Simulation summary

When RaPuO4(OH)·H2O in P-1, #2 is calculated with r2SCAN meta-GGA, the net moment is 0.0 μB/atom. We ran r2SCAN+U on Mg14NiAlO16 in P4/mmm and found that its net moment is 0.0 μB/atom. When Cr6CN2 in P-31m is calculated with r2SCAN meta-GGA, the net moment is 0.0 μB/atom. We ran r2SCAN+U on Tl2MnF5 in P4/mmm, #123 and found that its net moment is 0.0 μB/atom. We ran r2SCAN+rVV10 on K3Ac3PaS8 in R-3m, #166 and found that its net moment is 0.1 μB/atom. We ran r2SCAN+U on Cs2Ni3CoF12 in C2/m, #12 and found that its net moment is 0.1 μB/atom. We ran r2SCAN meta-GGA on La3CeO4Se3 in Amm2, #38 and found that its net moment is 0.0 μB/atom. When Eu2CuN2 in I4/mmm, #139 is calculated with r2SCAN meta-GGA, the net moment is 2.6 μB/atom.